We ran r2SCAN on the (100) face of Cd2HgS2Te [Imm2] (12.9 Å film) and found that its surface energy is 0.29 J/m².
When neutral Pd on the Cu site (next to 2 Cu and 10 Pd) in Pd13Cu3 [Amm2] (32-atom cell) is calculated with r2SCAN, the mean outward shift of the defect site's first shell of neighbours is 0.033 Å and the largest shift of a host atom is 0.064 Å.
We ran HSE06 on a neutral Sr vacancy (next to 7 Cu and 6 Sr) in Sr4Cu3Ga [Pmm2] (32-atom cell) and found that its density of states within about 0.4 eV of the Fermi level is 0.556 states/eV per atom.
When MgVO3 [Cmcm] is calculated with r2SCAN (remark: doubtful), the calculated widest gap near the Fermi level is 2.019 eV.
We ran TPSS on an As-for-Co substitution in PtCoO2 [R-3m] (1 in 7) and found that its density of states within about 0.4 eV of the Fermi level is 0.469 states/eV per atom.
We ran r2SCAN on an As-for-O substitution in rutile-type IrO2 (1 in 16) and found that its lattice constant a is 4.581 Å, its lattice constant c is 3.207 Å, its mean distance from the doped site to its 3 nearest neighbours is 2.196 Å and its change in volume per atom is 5.622 %.
We ran r2SCAN on Zr6MnIn2 [P-62m] and found that its volume is 21.6 Å³ per atom.
When a neutral N vacancy (site 3 of 4) in ordered Ga1.5Al1.5N2P [P3m1] (36-atom cell) is calculated with r2SCAN, the density of states within about 0.4 eV of the Fermi level is 0.111 states/eV per atom.
When the (100) face of Zr2Si [I4/mmm] (5.8 Å film) is calculated with r2SCAN, the density of states within about 0.2 eV of the Fermi level is 1.033 states/eV per atom.
When ordered GeS0.375Se0.625 [P1] is calculated with r²SCAN+rVV10, the lattice constant a is 4.507 Å, the lattice constant b is 7.459 Å and the lattice constant c is 11.43 Å.
We ran PET-OMAD-S (machine-learned potential) on NbPdSi [Pnma] and found that its volume is 14.8 Å³ per atom.
We ran PBEsol+DMFT on neutral Ni on the Ta site in TaNi7 [Fm-3m] (32-atom cell) and found that its largest lasting moment of a d shell in the paramagnet is 0.412 μB and its largest instantaneous moment of a d shell is 1.055 μB.